Simulation summary

cubic ordered In0.75Al0.25As (P-43m, cubic) by HSE06+D3 → magnetic moment 0.00 μB/atom
α-SnS by optB86b-vdW → magnetic moment 0.00 μB/atom